{"formula": "Cu3S2TaTe2", "sg": "Cmm2, #35", "case": "P = 2 GPa", "xc": "r2SCAN meta-GGA", "ε_s": 8.0}
{"formula": "Ba3N2S2Sr2", "sg": "Cm, #8", "xc": "DFT (PBEsol)", "remark": "doubtful", "ε_s": 21.9}
{"formula": "CsRbHCl", "sg": "R3m", "case": "-0.8% biaxial strain in the (0001) plane", "xc": "LDA (VWN)", "calculated minimum direct band gap [eV]": 3.152}
{"formula": "Zr2MoAu", "sg": "P4/mmm", "xc": "HSE06 hybrid DFT", "E_form [eV/atom]": -0.35}